* Lu2Si2Se7 (C2/m, no. 12): MACE-MPA-0 (machine-learned potential) (remark: without LO-TO splitting) highest optical phonon frequency at Γ 353 cm⁻¹
* Eu3MgPt4 (P4/mmm): PET-OMat-S (machine-learned potential) (remark: without LO-TO splitting) highest optical phonon frequency at Γ 249 cm⁻¹
* CaMgMo2N6 (P1, no. 1): PET-OMAD-S (machine-learned potential) (remark: without LO-TO splitting) highest optical phonon frequency at Γ 1494 cm⁻¹
* HfNi6Ge6 (P6/mmm): PET-OMat-S (machine-learned potential) (remark: without LO-TO splitting) highest optical phonon frequency at Γ 329 cm⁻¹